Simulation summary

Within r²SCAN, A15 AuV<sub>3</sub> is found to have an enthalpy of formation of -0.12 eV per atom. CdBaGeS<sub>4</sub> in I-4 was studied in r²SCAN, where its enthalpy of formation equals -1.18 eV per atom. Within r2SCANh, ZnLiNaS<sub>2</sub> in P3m1 is found to have an enthalpy of formation of -1.29 eV per atom. Within r²SCAN, NbScEuB<sub>6</sub> in P6mm is found to have an enthalpy of formation of -0.69 eV per atom. Co<sub>4</sub>Fe<sub>8</sub>Y in I4/mmm was studied in r²SCAN, where its enthalpy of formation equals -0.10 eV per atom. Within PBE, MoOsAl2 in P4mm is found to have an enthalpy of formation of -0.30 eV per atom. Within r2SCAN+rVV10, CuEuRb<sub>2</sub>Cl<sub>6</sub> in I4/mmm is found to have an enthalpy of formation of -2.05 eV per atom. Within PBE, antimony sesquioxide (Sb<sub>2</sub>O<sub>3</sub>) in R-3m is found to have an enthalpy of formation of -1.27 eV per atom. Experimentally, Sb2O3 (senarmontite, cubic, Fd-3m) has a formation enthalpy of -1.461 eV/atom. BaCrF4 in Cmc21 was studied in r2SCAN+U, where its enthalpy of formation equals -3.44 eV per atom. Within r²SCAN, tetragonal SmAu2Ge2 in I4/mmm is found to have an enthalpy of formation of -0.56 eV per atom. ScCuBaTe<sub>3</sub> in Cmcm was studied in r2SCAN+rVV10, where its enthalpy of formation equals -1.37 eV per atom. Within r²SCAN, CoMnSb in P-43m is found to have an enthalpy of formation of -0.16 eV per atom. elpasolite YbKCs<sub>2</sub>F<sub>6</sub> was studied in r²SCAN, where its enthalpy of formation equals -3.48 eV per atom. Within r²SCAN, Zn<sub>2</sub>SeS in P6<sub>3</sub>mc is found to have an enthalpy of formation of -0.90 eV per atom. Within r²SCAN, Al<sub>4</sub>Cd<sub>2</sub>Nb<sub>3</sub>Zr<sub>5</sub> in Pmm2 is found to have an enthalpy of formation of -0.31 eV per atom. HfLi<sub>2</sub>S<sub>3</sub> in Immm was studied in rev-vdW-DF2, where its enthalpy of formation equals -1.59 eV per atom. Within r²SCAN, VBa<sub>3</sub>N<sub>3</sub> in P6<sub>3</sub>/m is found to have an enthalpy of formation of -1.02 eV per atom. europium(II) chloride fluoride (EuClF) in P4/nmm was studied in r²SCAN, where its enthalpy of formation equals -3.50 eV per atom. Ni6MnO8 in Cm was studied in r2SCAN+U, where its enthalpy of formation equals -1.31 eV per atom. Within r²SCAN, Na<sub>2</sub>RbCsO<sub>2</sub> in P4/nmm is found to have an enthalpy of formation of -1.21 eV per atom. TlSe-type thallium indium telluride was studied in PBEsol, where its enthalpy of formation equals -0.33 eV per atom. orthorhombic KEr2CuSe4 in Cmcm was studied in r²SCAN, where its enthalpy of formation equals -1.75 eV per atom. ReO3 in P63/mmc was studied in PBE, where its enthalpy of formation equals -1.20 eV per atom. In experiments on ReO3 (Pm-3m), the formation enthalpy is -147 kcal/mol, or -1.59 eV/atom (298 K). Mn<sub>2</sub>NaCsP<sub>2</sub> in P4mm was studied in r2SCAN+rVV10, where its enthalpy of formation equals -0.66 eV per atom. Within r2SCAN+U, Bi2FeCrO6 in C2/m is found to have an enthalpy of formation of -1.68 eV per atom. Within r²SCAN, CaMg4O5 in C2/m is found to have an enthalpy of formation of -2.95 eV per atom. AlVTi<sub>4</sub>Te<sub>2</sub> in I4/mcm was studied in r²SCAN, where its enthalpy of formation equals -0.49 eV per atom. Within HSEsol, Cs2SrCl4 in I4/mmm is found to have an enthalpy of formation of -2.37 eV per atom. AlGaOsSc in P4/nmm was studied in r²SCAN, where its enthalpy of formation equals -0.49 eV per atom. CoBr<sub>2</sub>Cl<sub>2</sub> in P-3m1 was studied in r2SCAN+rVV10, where its enthalpy of formation equals -0.54 eV per atom. Within r2SCAN+U, CoO2 in Ima2 is found to have an enthalpy of formation of -0.63 eV per atom. UBO<sub>4</sub> in I4<sub>1</sub>/amd was studied in r²SCAN, where its enthalpy of formation equals -3.04 eV per atom.